r2SCAN meta-GGA gives Sc2MgCu2 [P4/mbm, No. 127] a σ_abs/V for a small spherical nanoparticle in water at λ = 400–700 nm of 25 μm²/μm³ and a σ_abs/V for a small spherical nanoparticle in water at λ = 700–1350 nm of 5.9 μm²/μm³. r2SCAN meta-GGA gives IrPd4Pt4 [I4/mmm, No. 139] a σ_abs/V for a small spherical nanoparticle in water at λ = 400–700 nm of 11 μm²/μm³ and a σ_abs/V for a small spherical nanoparticle in water at λ = 700–1350 nm of 2.1 μm²/μm³. r2SCAN meta-GGA gives ScGa [I41/amd, No. 141] a σ_abs/V for a small spherical nanoparticle in water at λ = 400–700 nm of 21 μm²/μm³ and a σ_abs/V for a small spherical nanoparticle in water at λ = 700–1350 nm of 5.6 μm²/μm³. r2SCAN meta-GGA predicts that CaY2Pt9 [R-3m] has a σ_abs/V for a small spherical nanoparticle in water at λ = 400–700 nm of 15 μm²/μm³ and a σ_abs/V for a small spherical nanoparticle in water at λ = 700–1350 nm of 4.6 μm²/μm³.